First-principles data

Within r²SCAN+rVV10, the manganese palladium telluride MnPd3Te8 (space group C2/m) is found to have a Mn 3d orbital occupancy per atom of 5.5, a barycentre of the filled part of the Mn 3d band referenced to the Fermi energy of -3.41 eV, a Pd 4d orbital occupancy per atom of 9.1, a barycentre of the filled part of the Pd 4d band referenced to the Fermi energy of -3.84 eV, a Te 5s orbital occupancy per atom of 1.9 and a barycentre of the filled part of the Te 5s band referenced to the Fermi energy of -11.65 eV.

Within DFT (r2SCAN), Y4RhZn3 intermetallic (space group P4/mmm) is found to have a formation energy from the elements of -0.51 eV/atom.

YAgGa3 intermetallic (space group I4mm) was studied in DFT (r2SCAN), where its energy width ΔE of the hyperbolic window equals 0.02 eV and its average imaginary part of the interband relative permittivity (800–2500 nm) equals 36.

Within r²SCAN+rVV10, the nickel tungsten selenide Ni2WSe4 (space group I-42m) is found to have a Vzz at the Se nucleus of -6.96 ×10²¹ V/m² and an EFG asymmetry (Se) of 0.53.

Within r²SCAN+U, the strontium iron iridium oxide Sr3Fe2IrO9 (space group C2/m) is found to have a nearest-neighbour Fe–O distance of 1.89 angstrom, a nearest-neighbour Ir–O distance of 1.91 angstrom and a nearest-neighbour Sr–O distance of 2.56 angstrom.

Within DFT (r2SCAN), SrPdSn6 (space group Amm2) is found to have a volume-normalized absorption cross section of a small nanosphere in water (400–700 nm) of 12 μm²/μm³ and a volume-normalized absorption cross section of a small nanosphere in water (700–1350 nm) of 3.1 μm²/μm³.

PaCsOBr4 (space group C2/m) was studied in r²SCAN+rVV10, where its average volume of cesium atoms by Bader partitioning equals 36.9 Å^3, its average volume of protactinium atoms by Bader partitioning equals 18.0 Å^3, its average volume of oxygen atoms by Bader partitioning equals 16.7 Å^3 and its average volume of bromine atoms by Bader partitioning equals 38.6 Å^3.

Within hybrid DFT (HSE06), the strontium neptunium nitride Sr2Np2N5 (space group Ima2) is found to have a computed energy band gap of 1.80 eV.